Q: What does r2SCAN+rVV10 give for ordered Cd0.75Zn0.25O (Pmn21, no. 31)?
A: The modulus of rigidity is 18 GPa and the Young's modulus of elasticity is 53 GPa.

Q: What does r2SCAN give for BaSc4Ir4 (P4/nmm, no. 129)?
A: The magnetic moment is 0.00 μB per atom.

Q: What does r2SCAN give for Mo2GeB2 (Pmmn, no. 59)?
A: The formation energy from the elements is -0.23 eV/atom.

Task: estimate the r2SCAN result for Cu3HfTa3O12 (R-3).
Answer: ρ 8.41 g cm⁻³, E_compound − E_competing phases 19 meV/atom, E_coh 6.49 eV/atom and density of states at the Fermi level 0.28 per eV per atom

Q: What does the study of doping limits (r2SCAN, against HSE06's band edges) give for CsGaSe2 (C2/c, no. 15)?
A: The p-type doping limit above the VBM is -0.14 eV.

Task: estimate the HSE06 result for HgZn6O7 (P63, no. 173).
Answer: calculated electronic band gap 1.71 eV

Task: estimate the r2SCAN result for KAg3O4 (Pm-3n, no. 223).
Answer: relative mass loss Δm/m0 for the first O2 release step 3.7 %

Task: estimate the r2SCAN result for Zn2SbBr2 (P21, no. 4).
Answer: average volume per atom 27.5 Å³ per atom

Task: estimate the r2SCAN result for the (0001) face of D88 Ti5Si3.
Answer: ΔE_ads of undissociated H2O at the r²SCAN level -0.99 eV

Task: estimate the HSEsol result for Au7In8SbSe16 (Pm, no. 6).
Answer: calculated direct gap Eg^dir 1.84 eV, bandgap calculated with spin–orbit coupling (SOC) 1.65 eV, ρ 6.57 g cm⁻³ and E_compound − E_competing phases 41 meV/atom

Q: What does r2SCAN+rVV10 give for the (010) surface of In2SeS (Pmn21)?
A: The surface energy per unit area is 0.60 J/m2.

Task: estimate the r2SCAN result for the (112) face of tetragonal V5Si3.
Answer: surface energy per unit area 2.59 J/m2